cubic SnCoFe$_2$ (F$\bar{4}$3m, No. 216) | PET-OMat-S (machine-learned potential) | lowest ω$_{opt}$(Γ) (< 0 if imaginary) 176.6 cm-1
orthorhombic AlMg$_2$SbN$_4$ (Pmn2$_1$, No. 31), +1.5% uniaxial deformation along [001] | DFT-HSE06 | maximum distance from Mg to its first-shell neighbors 2.124 Å | mean ε$_{trans}$ -0.321 %
MoPdTe4 (P21/c) | LAK | theoretical bandgap energy 0.0 eV
cubic NiNb$_7$ (Im$\bar{3}$m, No. 229) | DFT-r2SCAN | theoretical density 8.634 g/cc | mean nearest-neighbor separation 2.808 Å | unit-cell parameter a 6.485 Å | average distance from the Nb site to its 8 nearest neighbors 2.808 Å
monoclinic C$_{18}$H$_{15}$NO$_2$ (P2$_1$, No. 4), at p = 1.5 GPa | DFT (LDA) | harmonic average of the effective mass of holes over crystal directions 4.230 m0
In2GeTe4 (I-4m2), on the lattice of Bi2GeTe4 | DFT-PBEsol | average DOS within approximately ±0.2 eV of the Fermi level 0.615 states/eV per atom
tetragonal RuMnCaGe$_2$ (I$\bar{4}$m2, No. 119), UUD spin structure | DFT-PBEsol | mean nearest-neighbor separation 2.571 Å
trigonal InCrO$_4$ (P$\bar{3}$m1, No. 164) | vdW-DF (remark: doubtful) | average electron effective mass 3.06 m0
hexagonal BaSb (P6$_3$/mmc, No. 194) | DFT-r2SCAN | theoretical density 4.875 g/cc | mean nearest-neighbor separation 3.577 Å | unit-cell parameter a 4.631 Å | c lattice constant 9.504 Å | shortest interatomic distance involving Ba 3.577 Å
orthorhombic GaAlS$_2$Se (Cmc2$_1$, No. 36), (010) biaxial strain, ε = +1.6% | HSE06+D3 | maximum distance from Ga to its first-shell neighbors 2.387 Å | out-of-plane strain ε$_⊥$ for the (010) orientation -1.231 %
hexagonal InB$_2$N$_3$ (P6$_3$/m, No. 176) | r²SCAN+rVV10 | theoretical bandgap energy 2.4 eV
monoclinic FePSe (P2$_1$/c, No. 14), -1.5% uniaxial deformation along [001] | DFT-HSE06 | maximum distance from P to its first-shell neighbors 2.319 Å | mean ε$_{trans}$ 0.222 %